First-principles data

V_O defect in amorphous InGaZnO4 with a low density of 4.75 g/cm³, averaged over the O sites of 2 In + 1 Zn type
functional: r²SCAN
remark: a learned potential made the glass; not checked against measurements
energy relative to the average O site, charge +2: -0.16 eV

O-site vacancy in 1:2 In:Zn amorphous oxide (cation atomic ratio), averaged over the O sites of 2 In + 1 Zn type
functional: r²SCAN
remark: a learned potential made the glass; not checked against measurements
energy relative to the average O site, charge +2: -0.04 eV

interstitial H in amorphous Ga2O3, mean over O sites bonded to 3 Ga
functional: r²SCAN
remark: a learned potential made the glass; not checked against measurements
energy relative to the average O site, charge +1: -0.01 eV

oxygen vacancy (V_O) in amorphous indium gallium zinc oxide with In:Ga:Zn = 2:1:2, avg. over O positions bonded to 3 In
functional: r²SCAN
remark: a learned potential made the glass; not checked against measurements
energy relative to the average O site, charge +2: -0.06 eV

H_i in a-In-Ga-Zn-O (In:Ga:Zn = 1:3:6), avg. over O positions bonded to 3 Zn
functional: r²SCAN
remark: a learned potential made the glass; not checked against measurements
energy relative to the average O site, charge +1: -0.46 eV

O-site vacancy in 1:3 In:Zn amorphous oxide (cation atomic ratio), averaged over the O sites of 2 In + 2 Zn type
functional: r²SCAN
remark: a learned potential made the glass; not checked against measurements
energy relative to the average O site, charge +2: 0.10 eV

O-site vacancy in 5:1 In:Zn amorphous oxide (cation atomic ratio), averaged over the O sites of 3 In + 1 Zn type
functional: r²SCAN
remark: a learned potential made the glass; not checked against measurements
energy relative to the average O site, charge +2: -0.02 eV

H_i in a-In-Ga-Zn-O (In:Ga:Zn = 5:1:6), avg. over O sites with 2 O–In, 1 O–Ga and 1 O–Zn bonds
functional: r²SCAN
remark: a learned potential made the glass; not checked against measurements
energy relative to the average O site, charge +1: 0.21 eV

interstitial H in amorphous In-Ga-Zn oxide (In:Ga:Zn = 2:1:1), mean over O sites bonded to 4 In
functional: r²SCAN
remark: a learned potential made the glass; not checked against measurements
energy relative to the average O site, charge +1: 0.10 eV

O-site vacancy in 2:1 In:Ga amorphous oxide (cation atomic ratio), averaged over the O sites of 2 In + 1 Ga type
functional: r²SCAN
remark: a learned potential made the glass; not checked against measurements
energy relative to the average O site, charge +2: 0.03 eV

oxygen vacancy (V_O) in amorphous indium gallium zinc oxide with In:Ga:Zn = 5:1:3, avg. over O positions bonded to 3 In
functional: r²SCAN
remark: a learned potential made the glass; not checked against measurements
energy relative to the average O site, charge +2: -0.17 eV

H_i in a-In-Ga-Zn-O (In:Ga:Zn = 3:1:1), averaged over the O sites of 2 In + 1 Ga type
functional: r²SCAN
remark: a learned potential made the glass; not checked against measurements
energy relative to the average O site, charge +1: -0.05 eV